First-principles data

| Formula | Functional | Remark | Phonon-limited electrical resistivity along a at 295 K [μΩ-cm] | Electron-phonon resistivity at 295 K along [010] [μΩ-cm] | Electron-phonon resistivity at 295 K along [001] [μΩ-cm] | Directionally averaged electron-phonon resistivity at 295 K [μΩ-cm] |
|---|---|---|---|---|---|---|
| AlWB MAB phase | r2SCAN + spin-orbit coupling + Boltzmann transport | the same calculation in r2SCAN missed its lab check | 14.0 | 67.7 | 24.5 | 23.6 |